DFT results

| compound | space group | case | method | result |
|---|---|---|---|---|
| GaAl2Sb3 | Cm | (010) surface, 19.6 Å film | DFT-PBEsol | electron affinity 4.21 eV |
| In3GaSe2S2 | P3m1 | - | PBE+D3(BJ) | shear modulus (Hill average) 16.48 GPa; Young's modulus (Hill average) 41.81 GPa; elastic constant C11 75.28 GPa; elastic constant C12 23.86 GPa |
| RhCu2 | I4/mmm | (001) surface, 5.5 Å film | DFT-PBEsol | density of states within about 0.2 eV of the Fermi level 1.120 states/eV per atom |
| Ge5S2Te3 | Cm | (010) surface, 8.0 Å film | DFT-PBEsol | mean distance to the nearest neighbour 2.578 Å; distance between the film's outermost nuclei 6.480 Å; shortest distance between two atoms 2.424 Å |